Calculated properties

compound & space group & case & functional & remark & near-Fermi-level density of states (DOS, window half-width ≈ 0.4 eV) [states/eV per atom] \\
\hline
Ti4O5 & I4/m & Ti-site Pb, 1 out of 16 & r2SCAN+SOC & - & 0.450 \\
MnSe & R-3m & - & r²SCAN & not the ground state; doubtful: the average over energy may be far from the value at the Fermi level itself, and can even change the other way & 0.430 \\